Calculated properties

α-quartz SiO2 (P3221), Zr on Si's site next to interstitial H, charge +1, C1 symmetry, local vibrational mode: the only one, mainly a stretch of O-H by RPBE at r²SCAN's lattice (remark: rough, as the stretch pulls hard on its neighbours) -> harmonic wavenumber 3252 1/cm
amorphous InGaZnO$_4$ with a low mass density of 5.24 g cm⁻³, O atom (bonded to 1 Ga and 2 Zn; 3.60 Å from the defect) at an O vacancy holding one H (charge -1; as H on metal; the missing O was bonded to 2 In and 2 Zn; nearest metals In at 1.5 Å, In at 2.1 Å, Zn at 2.5 Å, Zn at 2.6 Å and Ga at 3.9 Å) by LAK on r²SCAN geometries (remark: such values missed their lab check; a learned potential made the glass; metals trap two of the electrons, and in HSE06 such forms are almost never as stable as charge +1) -> ¹⁷O C_Q 4.66 MHz